Computed values

CuAlC2O6 (space group R-3, rhombohedral)
functional: r2SCAN meta-GGA
mean atomic volume: 9.1 Å³/atom

VMoS2Se2 (space group P-6m2, hexagonal), (0001) plane strained biaxially by +1.6%
functional: PBE+D3(BJ)
a-axis length: 3.258 Å
c: 12.18 Å
volumetric mass density: 5.471 g/cc
mean nearest-neighbour distance: 2.449 Å
shortest Se–neighbor distance in the first coordination shell: 2.473 Å
largest Se–ligand distance in the first coordination shell: 2.473 Å

MgZn2S2Se (space group Imm2, orthorhombic)
functional: GLLB-SC
hole effective mass m_h* harmonically averaged over directions: 0.544 m0

chalcopyrite lithium gallium ditelluride
functional: PBE+D3
mean atomic volume: 29.4 Å³/atom

Co10Pd5Ni intermetallic (space group Pm, monoclinic)
functional: DFT (PBEsol)
a-axis length: 4.441 Å
unit-cell parameter b: 5.193 Å
c: 8.244 Å
volumetric mass density: 10.31 g/cc
mean nearest-neighbour distance: 2.453 Å
β (conventional cell): 90.03 deg

ordered Zr0.5Ti0.5N (space group P4/mmm, tetragonal), uniaxially strained by +3% along [001]
functional: PET-MAD-S 1.6 (machine-learned potential)
remark: without LO-TO splitting
highest optical phonon frequency at Γ: 546 cm-1

macedonite (lead(II) titanate), ε = +4.5% along [110], all other strain components zero
functional: DFT (PBEsol)
E_strain: 19.33 meV per atom
axial stress under uniaxial loading (tensile positive): 10.90 GPa

VCrBr6 (vanadium chromium bromide), sheet
functional: DFT (PBEsol)
electron work function: 5.55 eV

Hf3AuZn2 intermetallic (space group P-3m1, trigonal)
functional: LAK
remark: doubtful: it includes the strain energy of another functional's geometry
formation enthalpy: -0.16 eV per atom

Ta2O5 (space group Cmmm), started as P2/m
functional: DFT (PBEsol)
volumetric mass density: 7.584 g/cc
mean nearest-neighbour distance: 1.936 Å
a-axis length: 3.845 Å
unit-cell parameter b: 13.02 Å
c: 3.865 Å
minimum nearest-neighbour distance for Ta: 1.903 Å
observed: Ta2O5 (phase not stated): density = 8.2 g/cm³ (printed as specific gravity)

hafnium(IV) telluride (HfTe2) (space group P-3m1, trigonal), at 6 GPa
functional: PBE+D3(BJ)
mean atomic volume: 25.1 Å³/atom

TiWO5 (titanium tungsten oxide) (space group Pm, monoclinic), at 2.5 GPa
functional: PET-OMat-S (machine-learned potential)
mean atomic volume: 12.2 Å³/atom